Calculated properties

hybrid DFT (HSE06) run on ordered Hf₀.₅Zr₀.₅O₂ (Pc), oxygen monovacancy next to an yttrium-on-zirconium substitution, polar orthorhombic phase, Hf and Zr in alternate (001) planes, charge 0, spin 1/2, on the O site with 1 Hf and 2 Zr at a mean 2.11 Å, about C1 symmetry, nucleus: Zr with 6 O at 2.01 to 2.25 Å, 3.59 Å from the atom with the most spin (remark: the isotropic part lacks core polarization) finished: b(⁹¹Zr) (axial hf coupling, A∥ = a + 2b) = -10.5 MHz
hybrid DFT (HSE06) run on monoclinic zirconium(IV) oxide (P2₁/c), gallium-on-zirconium substitution next to a carbon-on-oxygen substitution, charge +2, spin 1/2, on the O site with 3 Zr at a mean 2.09 Å, about C1 symmetry, nucleus: Zr with 6 O at 2.02 to 2.28 Å and 1 C at 2.68 Å, 2.68 Å from the atom with the most spin (remark: the isotropic part lacks core polarization) finished: b(⁹¹Zr) (axial hf coupling, A∥ = a + 2b) = -8.31 MHz